First-principles data

LaNiO6Sb (P312) by DFT (r2SCAN) -> formation energy -2.03 eV per atom
inverse spinel nickel gallium oxide(001) (Imma) by r2SCAN+U -> surface energy 1.55 J/m²
tristrontium tungstate (Sr3WO6) (P43) by r2SCAN+U -> bulk modulus 105 GPa
stannite CuZn2GaSe4 (I-42m) by a fit to the RPA's screening (on r2SCAN's bands) -> inverse range of the screening 1.22 Å⁻¹
Pb3BiNiNb3O13 (Pc) by DFT (r2SCAN) -> formation energy -2.12 eV per atom
B4IrRh4Sr2 (Fmmm) by DFT (r2SCAN) -> formation energy -0.65 eV per atom
AlGa4KP6Sn (P3m1) by hybrid DFT (HSE06) -> magnetic moment 0.00 μB per atom
H2Ni3Se (P4/nmm) by DFT (r2SCAN) (remark: the magnetic order is undecided) -> magnetic moment 0.07 μB per atom